DFT results

According to QSGW, In$_{3}$GaP$_{2}$As$_{2}$ [Cmm2, orthorhombic] has a calculated lowest direct band-gap energy E$_{dir}$ of 1.221 eV.

At the PBEsol level, TaCo4Cu [F-43m] shows a polycrystalline longitudinal elastic wave velocity v$_{l}$ of 5.729 km s⁻¹, a transverse sound velocity v$_{t}$ of the polycrystalline aggregate of 2.973 km s⁻¹ and a Debye temperature derived from elastic moduli of 438.9 K.